We ran LDA on r²SCAN+rVV10 geometries on a shorted capacitor of polar (Pca21) Hf0.5Zr0.5O2 (111) between Ir(111) electrodes (6 cation planes thick, ordered alloy, fcc Ir strained to fit the film, abrupt single-domain model, polarization counted from cubic fluorite, with 1/2 O removed for each outermost cation at its top interface, polarized away from the top interface) (remark: not checked against measurements) and found that its Ez in the film (+z along the out-of-plane polarization) is 1.7 MV/cm. When Cu cluster with 5 atoms on H-covered Si(110), at one H per top Si atom (most stable cluster geometry obtained, surface reaction not included) is calculated with rev-vdW-DF2 (remark: the same calculation in r2SCAN+rVV10 missed its lab check; includes a change of depth between the clusters; a larger cell may hold a lower, longer shape; rests on an intact structure that is metastable against reacting with the surface), the adatom detachment energy (one atom, final state an isolated adatom) is 0.67 eV. We ran rev-vdW-DF2//r²SCAN+rVV10 on the etch reaction LaCl3(s) + 3 HI(g) → LaI3(g) + 3 HCl(g) of LaCl3 (bulk) (P63/m) (remark: only r2SCAN+rVV10 has a lab check's verdict) and found that its ΔE_rxn per atom removed (overall reaction) is 3.38 eV. When the 24 In atoms in amorphous indium gallium oxide with an atomic In:Ga ratio of 1:2 (pristine, quenched model 7) is calculated with LAK on r²SCAN geometries (remark: such values missed their lab check, which had only other elements; a learned potential made the glass), the absolute indium-115 quadrupolar coupling C_Q averaged over all indium atoms is 238 MHz, the average absolute nuclear quadrupole coupling constant (C_Q) of ¹¹⁵In for the 9 sites with 5-fold oxygen coordination is 238 MHz and the average absolute nuclear quadrupole coupling constant (C_Q) of ¹¹⁵In for the 13 sites with 6-fold oxygen coordination is 232 MHz. We ran r2SCAN on an O atom (bonded to 4 Zn; 2.83 Å from the defect) at an O vacancy with one H 4.0 Å away (charge -1; as H on metal; the missing O was bonded to 4 Zn; the metals nearest to the vacant site are In at 1.9 Å, Zn at 2.0 Å, Zn at 2.0 Å, Zn at 2.0 Å and In at 3.2 Å) in amorphous indium zinc oxide with an atomic In:Zn ratio of 1:5 (remark: not checked against measurements; a learned potential made the glass; it may ionize in a larger cell; metals trap two of the electrons, and in HSE06 such forms are almost never as stable as charge +1; without the cell's charged background, about 0.2 eV higher per unit of positive charge; with the core hole its sign may differ) and found that its O 1s BE shift (initial state only) vs. mean O BE of the defect-free film is 0.04 eV and its initial-state O 1s core-level shift (CLS) from the same atom's binding energy in the pristine structure is -0.03 eV. When a shorted capacitor of polar (Pca21) Hf0.5Zr0.5O2 (001) between Si-ended CoSi2(001) electrodes (8 cation planes thick, ordered alloy, fluorite-type CoSi2 strained to fit the film, abrupt single-domain model, polarization counted from cubic fluorite, with 1/2 H added for each outermost cation at its top interface, polarized toward the top interface, planes counted from the interface that the polarization points away from) is calculated with r²SCAN+rVV10 (remark: not checked against measurements; the electrode is strained by up to 5.1%), the out-of-plane component of the cation–anion relative polar displacement for cation layer 2 is 0.27 Å, the out-of-plane component of the cation–anion relative polar displacement for cation layer 3 is 0.27 Å, the out-of-plane component of the cation–anion relative polar displacement for cation layer 4 is 0.27 Å, the out-of-plane component of the cation–anion relative polar displacement for cation layer 5 is 0.27 Å, the out-of-plane component of the cation–anion relative polar displacement for cation layer 6 is 0.27 Å and the out-of-plane component of the cation–anion relative polar displacement for cation layer 7 is 0.26 Å. When cubic rhodium metal (Fm-3m, no. 225) (compressive loading in the [110] direction, uniaxial stress state) is calculated with r2SCAN (remark: not checked against measurements; approximate; only a few wavevectors were tested), the Cauchy stress at the first lattice instability (soft-phonon type) is 75.9 GPa and the nominal compressive strain at the onset of instability is 10.8 %. When AlH(CH3)2(a) → Al(CH3)2(a) + H(a) on Al-terminated Al3Ti(110) predosed to a coverage of 15.0 F atoms/nm² (periodic surface cell of 1.4 square nanometres) is calculated with optB88-vdW//rev-vdW-DF2 (remark: the same calculation in rev-vdW-DF2 missed its lab check on clean surfaces' barriers; the surface itself rearranges; the layer has a lower arrangement that the search missed; the saddle has no imaginary mode on a rigid slab; may include a further rebuilding of the surface), the reverse Ea relative to isolated adsorbed products is 1.43 eV. We ran r²SCAN with semicore states on an In atom (bonded to 6 O at 2.10 to 2.28 Å) in amorphous In-Ga-Zn oxide (In:Ga:Zn = 3:1:1) (defect-free, quenched sample 5) (remark: such values missed their lab check, which had only other elements; a learned potential made the glass) and found that its C_Q(¹¹⁵In) is 165 MHz. We ran HISS on a substitutional Sc impurity at the Ti site in anatase titania (I41/amd, no. 141) (total spin moment of 0 μB in the +1 charge state and 1 μB in the 0 charge state) (remark: the same atoms are lower as another defect; the spin is unsure; may be a broken-symmetry spin state) and found that its mass-weighted atomic displacement between the relaxed +1 and 0 charge states is 2.64 amu^½ Å and its largest atom displacement on changing charge state, +1/0 is 0.22 Å. We ran r²SCAN with half a core hole on an O atom (neighbours In at 2.08 Å (which has 5 O), In at 2.10 Å (4 O), In at 2.17 Å (6 O); 2.85 Å from the defect) at an O vacancy (charge 0; the missing O was bonded to 1 In, 1 Ga and 2 Zn; nearest metals Ga at 1.7 Å, Zn at 1.7 Å, In at 2.6 Å, Zn at 2.8 Å and Ga at 3.7 Å) in amorphous phase of InGaZnO4 (3 K/ps quench) (remark: such values missed their lab check; a learned potential made the glass) and found that its shift in the O K-edge absorption threshold with respect to the same atom without the defect is -1.18 eV and its O K-edge absorption centroid shift relative to the same atom without the defect is -0.12 eV. We ran DD-r²SCAN on a substitutional Al impurity at the Hf site in HZO (Pc, no. 7) (total spin moment of 1 μB in the 0 charge state and 0 μB in the -1 charge state) (remark: the same atoms are lower as another defect; the carrier changes its orbital on the way; the host also self-traps holes; such barriers missed their lab check, and real ones can be far lower) and found that its Marcus barrier for hole capture in charge state -1 is 0.00 eV. When a substitutional Cr impurity at the C site in orthorhombic silicon carbodiimide nitride (Aea2, no. 41) is calculated with r2SCAN (remark: this charge state isn't settled), the nearest-neighbour Cr–N distance, charge state -1 is 1.65 Å and the off-center distance of the Cr dopant, charge state -1 is 1.15 Å. When a substitutional Sc impurity at the Al site in α-aluminum oxide (R-3c, no. 167) (charge +1, spin 1/2, about C1 symmetry, nucleus: Al with 6 O at 1.82 to 1.99 Å, 1.86 Å from the atom with the most spin) is calculated with HSE06, the aluminum-27 nuclear quadrupole coupling eQV_zz/h is -2.78 MHz, the EFG asymmetry parameter η is 0.62, the site spin magnetisation (Voronoi-cell integration) is -0.009 electrons, the integrated s spin density inside the atomic PAW sphere is -0.003 electrons, the local p-channel spin population (PAW-sphere projection) is -0.005 electrons and the d-projected spin magnetization within the atom's PAW sphere is -0.002 electrons. When an intermediate of the gas-phase ligand exchange Rh(EtCp)(cod) + Al(CH3)3 → Rh(CH3)(cod) + Al(EtCp)(CH3)2 (singlet, with both the old and the new bonds; cod: 1,5-cyclooctadiene) is calculated with ωB97M-V//ωB97X-D3(BJ) (remark: not checked against measurements), the enthalpy at 298 K with respect to the infinitely separated reactants is 25.3 kJ mol⁻¹. When a C atom (in C2H6Ga; bonded to 3 H and Ga; one of 2 alike) of reacted GaMe3 (split into C2H6Ga (on F and O) and CH3 (on Zn)) on ZnO(10-10) (wurtzite), fluorinated, 11.9 F per square nanometre (adsorbed at an areal density of 0.75/nm²) is calculated with HSE06 ΔSCF on r²SCAN+rVV10 geometries (remark: not checked against measurements; the surface is metastable, as it has a lower form; other products may be lower), the EB(C 1s) − EB(C 1s, C bonded to 3 H and Ga in gas-phase GaMe3) is 0.30 eV. When WSe2 (P63/mmc) (2H polytype, in shear on (10-10) along [-12-10], other stresses relaxed) is calculated with r²SCAN+rVV10, the change in volume when sheared to 21% strain is 1.5 % and the change in volume when sheared to 24.5% strain is 1.4 %. We ran r²SCAN on HSE06 geometries on Si on La's site next to interstitial H in hexagonal La2O3 (P-3m1) (charge +1, spin 1/2, about C1 symmetry, nucleus: La with 7 O at 2.32 to 2.86 Å, 3.79 Å from the atom with the most spin) (remark: hardly checked against measurements for such a metal; this charge is never the stable one; probably depends on the cell's size; the orbital term is left out, and may be large; the isotropic part lacks core polarization) and found that its isotropic HFCC for lanthanum-139 is 80.2 MHz and its axial component T of the ¹³⁹La A-tensor (A∥ = a_iso + 2T) is 4.36 MHz. We ran HSE06 ΔSCF on r²SCAN+rVV10 geometries on a Cl atom (bonded to As of the surface) of reacted Cl2 (split into Cl (on As) and Cl (on Ga)) on pristine GaAs (110) facet (adsorbed at an areal density of 0.74/nm²) (remark: its lab check passed, but had no case like this; other products may be lower) and found that its Cl 2p3/2 core-level binding energy (CLBE, from the surface's pre-adsorption vacuum level, aligned to one measured peak) is 203.67 eV. We ran HSE06 (partly with r²SCAN force constants) + T-matrix and Boltzmann transport on a substitutional Mo impurity at the Si site in 4H-silicon carbide (4H polytype, quasi-cubic silicon site, q = +1, 1 unpaired spin, without phonon-carrier scattering, defect density 1e20 cm⁻³) (remark: the same calculation in r2SCAN missed its lab check on dopants that give free carriers; leaves out scattering by the defect's spin or reorientation; rough, as its electronic state depends on the k-points; the force constants are rough) and found that its average phonon-defect relaxation rate 1/τ at 2 THz, mass mismatch only is 0.50 ns⁻¹, its average phonon-defect relaxation rate 1/τ at 3 THz, mass mismatch only is 3.5 ns⁻¹, its average phonon-defect relaxation rate 1/τ at 4 THz, mass mismatch only is 19 ns⁻¹, its average phonon-defect relaxation rate 1/τ at 6 THz, mass mismatch only is 320 ns⁻¹, its average phonon-defect relaxation rate 1/τ at 8 THz, mass mismatch only is 91 ns⁻¹ and its average phonon-defect relaxation rate 1/τ at 12 THz, mass mismatch only is 60 ns⁻¹. When an ordered monolayer of the phosphonic acid C11H26NO3P (R-PO(OH)2 → RPO3H* + ½ H2, R = 11-aminoundecyl) on pristine Al(111) is calculated with optB88-vdW on rev-vdW-DF2 geometries (remark: this kind of calculation missed its lab check), the packing density with the lowest energy per molecule among 3.63, 4.15 and 4.84 is 4.15 molecules/nm². When a substitutional Mn impurity at the Al site in rhombohedral LAO (R-3c, no. 167) (total spin moment of 4 μB in the 0 charge state and 5 μB in the -1 charge state) is calculated with HISS + one-dimensional multiphonon theory with HSE06 coupling (remark: depends on where the coupling is taken; such values missed their lab check badly, and real capture can be far faster), the electron capture cross-section σn at 300 K via direct multiphonon emission, defect charge q = 0 before capture is 8.3e-17 cm². We ran HSE06 + transition-state theory with r²SCAN prefactors on an O vacancy in amorphous In-Ga-Zn oxide (In:Ga:Zn = 1:1:4) (156-atom sample no. 4) (remark: a learned potential made the glass; not checked against measurements; corrected for the glass's own relaxation) and found that its common logarithm of the defect's effective diffusion coefficient in cm² s⁻¹, 100 °C, EF = EC, trapping at charge 0 included is -20.3 and its common logarithm of the defect's effective diffusion coefficient in cm² s⁻¹, 200 °C, EF = EC, trapping at charge 0 included is -16.4. When gaseous CH2BrI (name: bromoiodomethane) is calculated with binary-encounter-Bethe (BEB) theory on G0W0 levels//ωB97X-D3(BJ) (remark: not checked against measurements), the E(σ_max) for electron-impact ionization is 60 eV.